r²SCAN run on cubic Y₂O₃, vacancy-mediated fluorine diffusion on the oxygen sublattice, path: the lowest for long-range travel, charge +3 (remark: the pair may not be bound; a rival form or path lies close; not checked against measurements) finished: energy barrier to migration with the cell volume changed hydrostatically by -1.5% = 1.158 eV, energy barrier to migration with the cell volume changed hydrostatically by +1.5% = 1.076 eV, activation energy for migration in the most favorable orientation, (001) biaxial strain of -2% = 1.049 eV, activation energy for migration in the most favorable orientation, (001) biaxial strain of +2% = 0.898 eV, migration energy at -1% strain under uniaxial stress along [110], most favorable orientation = 1.130 eV, migration energy at +1% strain under uniaxial stress along [110], most favorable orientation = 1.084 eV
r²SCAN run on Cu₂O (No. 224), interstitial potassium diffusion, path: the lowest for long-range travel, charge +1 (remark: a rival form or path lies close; not checked against measurements) finished: energy barrier to migration with the cell volume changed hydrostatically by -1.5% = 0.170 eV, energy barrier to migration with the cell volume changed hydrostatically by +1.5% = 0.454 eV, activation energy for migration in the most favorable orientation, (001) biaxial strain of +2% = 0.237 eV, migration energy at -1% strain under uniaxial stress along [110], most favorable orientation = 0.288 eV, migration energy at +1% strain under uniaxial stress along [110], most favorable orientation = 0.263 eV